Within r²SCAN+rVV10, the reaction HfCp(NMe2)3 → C11H22HfN3* + H* (by C-H scission; HfCp(NMe2)3 = (cyclopentadienyl)tris(dimethylamido)hafnium) at a full inhibitor layer of methanesulfonic acid (bound by MeSO3H → CH3SO3* + ½ H2; 6.1 per nm²) on bare W(110) (1.48 nm² cell) (remark: an inhibitor lifts off the surface, over an unknown barrier; an unconfirmed saddle; includes a rearrangement of the surface; the inhibitors move aside, over an unknown barrier) is found to have a d(C–H) of the reacting pair at the TS of 1.73 angstrom, a d(H–W) of the reacting pair at the TS of 3.31 angstrom and a d(C–W) of the reacting pair at the TS of 3.62 angstrom.

The reaction Ru(chd)(CO)3 → C9H7O3Ru* + H* (by C-H scission; Ru(chd)(CO)3 = tricarbonyl(1,3-cyclohexadiene)ruthenium) at a full inhibitor layer of trimethoxy(propyl)silane (bound by Si(nPr)(OMe)3 → SiC6H15O3* + ½ H2; 1.9 per nm²) on Ru(0001) (clean surface) (in-plane cell area 1.57 nm²) was studied in r²SCAN+rVV10 (remark: an unconfirmed saddle; the inhibitors move aside, over an unknown barrier), where its d(C–H) of the reacting pair at the TS equals 1.59 angstrom, its d(H–Ru) of the reacting pair at the TS equals 1.72 angstrom and its d(C–Ru) of the reacting pair at the TS equals 2.45 angstrom.

The reaction HfCp(NMe2)3 → C11H22HfN3* + H* (by C-H scission; HfCp(NMe2)3 = (cyclopentadienyl)tris(dimethylamido)hafnium) at a full inhibitor layer of 1,2,4-triazole (bound by triazole → C2H2N3* + ½ H2; 5.4 per nm²) on Cu(111) (clean surface) (in-plane cell area 1.48 nm²) was studied in r²SCAN+rVV10 (remark: an unconfirmed saddle; the inhibitors move aside, over an unknown barrier), where its d(C–H) of the reacting pair at the TS equals 1.59 angstrom, its d(H–Cu) of the reacting pair at the TS equals 1.71 angstrom and its d(C–Cu) of the reacting pair at the TS equals 3.26 angstrom.